Simulation summary

Q: What does PBEsol give for a sheet of Sn2SSe?
A: The avg. NN distance rNN is 2.624 angstrom, the thickness between the outermost atoms is 2.764 angstrom, the a-axis length is 4.128 angstrom, the lattice constant b is 4.221 angstrom and the average distance from the Sn site to its 3 nearest neighbors is 2.752 angstrom.

Q: What does SevenNet-l3i5 (machine-learned potential) give for YBa2NbO6 (space group P4/mmm)?
A: The C44 is 54.63 GPa, the VRH Poisson's ratio is 0.265, the longitudinal acoustic velocity (polycrystalline average) is 6.219 km s⁻¹, the speed of sound (shear waves, polycrystal) is 3.518 km s⁻¹ and the Debye temperature ΘD from the average sound velocity is 463.8 K.

Task: estimate the PBE result for BNi₄Tb (space group P6/mmm).
Answer: V/N 12.4 Å^3/atom

Q: What does LDA give for ordered Hf₀.₅Zr₀.₅N (space group P3̄m1) ([112̄0] axis strained uniaxially by -1.5%)?
A: The density of states within about 0.2 eV of the Fermi energy is 0.279 states/eV per atom, the E_strained − E_unstrained is 4.136 meV atom⁻¹ and the σ (uniaxial, tension positive) is -7.516 GPa.

Task: estimate the SevenNet-0 (machine-learned potential) result for Ag₅CuSn₂ (space group Pm) (remark: without LO-TO splitting).
Answer: highest optical phonon frequency at Γ 147 cm^-1

Task: estimate the PET-OMat-S (machine-learned potential) result for N₃NbTaV (space group P3m1) ([0001] axis strained uniaxially by +3%).
Answer: V/N 10.5 Å^3/atom

Q: What does r2SCAN give for Ba2TiSi2O8 (space group P4bm) (+3% biaxial strain in the (001) plane) (remark: doubtful)?
A: The me* is 3.04 m_0.

Q: What does PBE give for HfSnO4 (space group P-4m2)?
A: The me* is 0.30 m_0.